When TlCuPaSe₄ (P2₁/m, No. 11) is calculated with r²SCAN+rVV10, the Tl 6s orbital occupancy per atom is 1.9, the centroid of the occupied Tl 6s PDOS (E_F = 0) is -4.91 eV, the Tl 6p orbital occupancy per atom is 0.9, the Cu 3d orbital occupancy per atom is 9.6, the centroid of the occupied Cu 3d PDOS (E_F = 0) is -2.84 eV and the Pa 6d orbital occupancy per atom is 2.8.
We ran r²SCAN+rVV10 on Rb₂Sc₂ZrS₆ (C2/m, No. 12) and found that its Rb 4p orbital occupancy per atom is 6.0, its occupied Rb 4p band centre relative to the VBM is -10.48 eV, its Sc 3d orbital occupancy per atom is 1.6, its Zr 4d orbital occupancy per atom is 2.5, its S 3p orbital occupancy per atom is 4.9 and its occupied S 3p band centre relative to the VBM is -1.98 eV.
When CeRhPb (P-62m, No. 189) is calculated with DFT-r2SCAN, the Pb 6s orbital occupancy per atom is 1.4, the centroid of the occupied Pb 6s PDOS (E_F = 0) is -8.88 eV, the Pb 6p orbital occupancy per atom is 2.5 and the centroid of the occupied Pb 6p PDOS (E_F = 0) is -2.43 eV.
We ran DFT-r2SCAN on Ti₅Ru₆Sn (Immm, No. 71) and found that its Sn 5p orbital occupancy per atom is 2.9 and its centroid of the occupied Sn 5p PDOS (E_F = 0) is -4.29 eV.
When RbBa2NpS5 (Immm) is calculated with r²SCAN+rVV10, the Rb 4p orbital occupancy per atom is 6.0, the occupied Rb 4p band centre relative to the VBM is -10.81 eV, the Ba 5p orbital occupancy per atom is 6.0, the occupied Ba 5p band centre relative to the VBM is -12.57 eV, the Np 6d orbital occupancy per atom is 2.7 and the Np 5f orbital occupancy per atom is 3.9.
When Sr4Ca4Co5Fe3O24 (P1) is calculated with r²SCAN+U, the Co 3d orbital occupancy per atom is 6.8, the centroid of the occupied Co 3d PDOS (E_F = 0) is -5.11 eV, the Fe 3d orbital occupancy per atom is 5.6, the centroid of the occupied Fe 3d PDOS (E_F = 0) is -5.93 eV, the O 2p orbital occupancy per atom is 5.1 and the centroid of the occupied O 2p PDOS (E_F = 0) is -2.70 eV.
When ZrSe5 (Cmcm) is calculated with r²SCAN+rVV10, the Zr 4d orbital occupancy per atom is 2.9, the Se 4p orbital occupancy per atom is 4.2 and the centroid of the occupied Se 4p PDOS (E_F = 0) is -3.42 eV.
When BiIn2AlSe6 (C2/c) is calculated with r²SCAN+rVV10, the Bi 6s orbital occupancy per atom is 2.0, the occupied Bi 6s band centre relative to the VBM is -9.93 eV, the Bi 6p orbital occupancy per atom is 2.2, the In 5s orbital occupancy per atom is 1.0, the occupied In 5s band centre relative to the VBM is -5.88 eV and the In 5p orbital occupancy per atom is 1.6.
When C20H24CoN14O4 (P-1) is calculated with r²SCAN+rVV10, the N 2p orbital occupancy per atom is 3.3, the occupied N 2p band centre relative to the VBM is -5.08 eV, the H 1s orbital occupancy per atom is 0.6 and the occupied H 1s band centre relative to the VBM is -7.13 eV.
We ran DFT-r2SCAN on RuRh₂Pt₂ (Immm, No. 71) and found that its Ru 4d orbital occupancy per atom is 7.1, its centroid of the occupied Ru 4d PDOS (E_F = 0) is -3.11 eV, its Rh 4d orbital occupancy per atom is 8.1, its centroid of the occupied Rh 4d PDOS (E_F = 0) is -3.12 eV, its Pt 5d orbital occupancy per atom is 8.9 and its centroid of the occupied Pt 5d PDOS (E_F = 0) is -3.77 eV.
We ran DFT-r2SCAN on Pd₂Cu₂Al₃ (R-3m, No. 166) and found that its Pd 4d orbital occupancy per atom is 9.4, its centroid of the occupied Pd 4d PDOS (E_F = 0) is -4.24 eV, its Cu 3d orbital occupancy per atom is 9.7, its centroid of the occupied Cu 3d PDOS (E_F = 0) is -3.40 eV, its Al 3p orbital occupancy per atom is 2.4 and its centroid of the occupied Al 3p PDOS (E_F = 0) is -4.24 eV.
When RhAuBi4 (C2/c) is calculated with r²SCAN+rVV10, the Rh 4d orbital occupancy per atom is 8.5, the centroid of the occupied Rh 4d PDOS (E_F = 0) is -2.79 eV, the Au 5d orbital occupancy per atom is 9.7, the centroid of the occupied Au 5d PDOS (E_F = 0) is -4.65 eV, the Bi 6s orbital occupancy per atom is 1.9 and the centroid of the occupied Bi 6s PDOS (E_F = 0) is -11.10 eV.
We ran DFT-r2SCAN on Sc₆P₅Cl (C2/m, No. 12) and found that its Sc 3d orbital occupancy per atom is 1.8, its centroid of the occupied Sc 3d PDOS (E_F = 0) is -3.19 eV, its P 3p orbital occupancy per atom is 4.1, its centroid of the occupied P 3p PDOS (E_F = 0) is -3.36 eV, its Cl 3p orbital occupancy per atom is 5.4 and its centroid of the occupied Cl 3p PDOS (E_F = 0) is -7.18 eV.
We ran DFT-r2SCAN on ZrZn₂Si (P4/mmm, No. 123) and found that its Zr 4d orbital occupancy per atom is 3.9, its centroid of the occupied Zr 4d PDOS (E_F = 0) is -2.77 eV, its Zn 3d orbital occupancy per atom is 9.9, its centroid of the occupied Zn 3d PDOS (E_F = 0) is -7.86 eV, its Si 3p orbital occupancy per atom is 3.3 and its centroid of the occupied Si 3p PDOS (E_F = 0) is -3.91 eV.
We ran DFT-r2SCAN on KYHg2F8 (Pmmm) and found that its F 2p orbital occupancy per atom is 5.7 and its occupied F 2p band centre relative to the VBM is -2.03 eV.
We ran DFT-r2SCAN on InGa₁₄Bi (Amm2, No. 38) and found that its Ga 4p orbital occupancy per atom is 1.8, its centroid of the occupied Ga 4p PDOS (E_F = 0) is -4.04 eV, its Bi 6s orbital occupancy per atom is 1.7, its centroid of the occupied Bi 6s PDOS (E_F = 0) is -10.66 eV, its Bi 6p orbital occupancy per atom is 2.9 and its centroid of the occupied Bi 6p PDOS (E_F = 0) is -2.96 eV.
We ran DFT-r2SCAN on Y₂MgCu₃Ga₄ (P-4m2, No. 115) and found that its Y 4d orbital occupancy per atom is 2.1, its centroid of the occupied Y 4d PDOS (E_F = 0) is -2.21 eV, its Cu 3d orbital occupancy per atom is 9.7, its centroid of the occupied Cu 3d PDOS (E_F = 0) is -3.39 eV, its Ga 4s orbital occupancy per atom is 1.2 and its centroid of the occupied Ga 4s PDOS (E_F = 0) is -6.56 eV.
We ran r²SCAN+U on PbBiPuO₆ (P-31c, No. 163) and found that its O 2p orbital occupancy per atom is 4.6 and its occupied O 2p band centre relative to the VBM is -2.35 eV.
When Rb₃CePu₂S₆ (C2/m, No. 12) is calculated with r²SCAN+rVV10, the Rb 4p orbital occupancy per atom is 6.0, the occupied Rb 4p band centre relative to the VBM is -11.91 eV, the Ce 5d orbital occupancy per atom is 1.7, the Ce 4f orbital occupancy per atom is 1.2, the occupied Ce 4f band centre relative to the VBM is -0.27 eV and the Pu 6d orbital occupancy per atom is 2.0.
When Ir₂TiSi (Cmcm, No. 63) is calculated with DFT-r2SCAN, the Ir 5d orbital occupancy per atom is 8.0, the centroid of the occupied Ir 5d PDOS (E_F = 0) is -3.92 eV, the Ti 3d orbital occupancy per atom is 2.8, the centroid of the occupied Ti 3d PDOS (E_F = 0) is -3.00 eV, the Si 3p orbital occupancy per atom is 2.9 and the centroid of the occupied Si 3p PDOS (E_F = 0) is -5.47 eV.
We ran r²SCAN+U on BaMnMo₂O₈ (R-3, No. 148) and found that its Ba 5p orbital occupancy per atom is 5.9, its occupied Ba 5p band centre relative to the VBM is -12.13 eV, its Mn 3d orbital occupancy per atom is 5.1, its occupied Mn 3d band centre relative to the VBM is -2.06 eV, its Mo 4d orbital occupancy per atom is 3.4 and its occupied Mo 4d band centre relative to the VBM is -5.04 eV.
When NaBiCd2Cl8 (P2/m) is calculated with r²SCAN+rVV10, the Bi 6s orbital occupancy per atom is 2.0, the occupied Bi 6s band centre relative to the VBM is -8.89 eV, the Bi 6p orbital occupancy per atom is 1.8, the Cd 4d orbital occupancy per atom is 10, the occupied Cd 4d band centre relative to the VBM is -6.76 eV and the Cl 3p orbital occupancy per atom is 5.6.
When CsIn7S9 (Pmmn) is calculated with r²SCAN+rVV10, the Cs 5p orbital occupancy per atom is 6.0, the occupied Cs 5p band centre relative to the VBM is -8.01 eV, the In 5s orbital occupancy per atom is 1.0, the occupied In 5s band centre relative to the VBM is -5.32 eV, the In 5p orbital occupancy per atom is 1.6 and the S 3p orbital occupancy per atom is 4.7.
When CaCo₄As₂ (P4₂/mnm, No. 136) is calculated with DFT-r2SCAN, the Co 3d orbital occupancy per atom is 7.8, the centroid of the occupied Co 3d PDOS (E_F = 0) is -2.34 eV, the As 4s orbital occupancy per atom is 1.7, the centroid of the occupied As 4s PDOS (E_F = 0) is -12.00 eV, the As 4p orbital occupancy per atom is 4.2 and the centroid of the occupied As 4p PDOS (E_F = 0) is -4.12 eV.
When CsKBiO₃ (C2/c, No. 15) is calculated with DFT-r2SCAN, the Bi 6p orbital occupancy per atom is 1.3, the centroid of the occupied Bi 6p PDOS (E_F = 0) is -4.80 eV, the O 2p orbital occupancy per atom is 5.1 and the centroid of the occupied O 2p PDOS (E_F = 0) is -3.17 eV.
When K₂CoSi₄O₁₀ (P-1, No. 2) is calculated with r²SCAN+U, the O 2p orbital occupancy per atom is 5.2 and the occupied O 2p band centre relative to the VBM is -4.13 eV.
When K₂ZrV₂O₈ (P-3, No. 147) is calculated with DFT-r2SCAN, the K 3p orbital occupancy per atom is 6.0, the occupied K 3p band centre relative to the VBM is -11.20 eV, the Zr 4d orbital occupancy per atom is 1.7, the occupied Zr 4d band centre relative to the VBM is -2.86 eV, the V 3d orbital occupancy per atom is 3.0 and the occupied V 3d band centre relative to the VBM is -2.73 eV.
When La₂OTe₂ (Ibam, No. 72) is calculated with r²SCAN+rVV10, the Te 5s orbital occupancy per atom is 1.7, the occupied Te 5s band centre relative to the VBM is -10.26 eV, the Te 5p orbital occupancy per atom is 4.6 and the occupied Te 5p band centre relative to the VBM is -1.77 eV.
When Ba(NH₃)₂Br₂ (R-3m, No. 166) is calculated with r²SCAN+rVV10, the Ba 5p orbital occupancy per atom is 6.0, the occupied Ba 5p band centre relative to the VBM is -11.12 eV, the N 2p orbital occupancy per atom is 4.4, the occupied N 2p band centre relative to the VBM is -4.33 eV, the H 1s orbital occupancy per atom is 0.5 and the occupied H 1s band centre relative to the VBM is -6.04 eV.
We ran DFT-r2SCAN on Y₄Fe₄In (C2/m, No. 12) and found that its In 5p orbital occupancy per atom is 2.7 and its centroid of the occupied In 5p PDOS (E_F = 0) is -2.32 eV.
When Co2Ni3 (I4/mmm) is calculated with DFT-r2SCAN, the Co 3d orbital occupancy per atom is 7.7, the centroid of the occupied Co 3d PDOS (E_F = 0) is -2.99 eV, the Ni 3d orbital occupancy per atom is 8.8 and the centroid of the occupied Ni 3d PDOS (E_F = 0) is -2.38 eV.
When KAgPO₄ (Pna2₁, No. 33) is calculated with DFT-r2SCAN, the O 2p orbital occupancy per atom is 5.0 and the occupied O 2p band centre relative to the VBM is -3.25 eV.